{"formula": "C12H16CaK2N12O16 (11-1) surface", "sg": "C2/m", "case": "H-terminated, with O beneath", "xc": "r2SCAN+rVV10", "calculated surface electronic gap [eV]": 4.88}
{"formula": "InGaZnO4", "sg": "P2/m", "case": "Sn on In's site next to a vacancy of In, an ordered alloy", "xc": "HSE06", "remark": "the host may rearrange around Sn_In–v_In(+1)", "net magnetic moment of the defect with charge +1 [μB]": 1}
{"formula": "C10H14Cu2I2N4Se2", "sg": "P2_1/c", "case": "V_H, 4e (0.42, 0.17, 0.08)", "xc": "r2SCAN+rVV10 with HSE06 band edges", "remark": "further charges may be stable", "zero-phonon line energy E_ZPL for capture of a hole by the defect with charge -1 [eV]": 2.02, "Franck–Condon relaxation energy on hole trapping by the -1 charge state [eV]": 0.46, "average phonon energy for hole capture in charge state -1 [meV]": 97, "classical energy barrier for hole capture by multiphonon emission at charge -1 [eV]": 1.31, "emission maximum assuming radiative hole capture by a center of charge -1 [eV]": 1.56, "luminescence band width at 300 K for capture of a hole by the defect with charge -1 [eV]": 0.51}
{"formula": "La3CuGeS7", "sg": "P6_3", "case": "La_Cu", "xc": "r2SCAN with HSE06 band edges", "number of unpaired electrons (q = +2)": 0.00, "number of unpaired electrons (q = +1)": 1}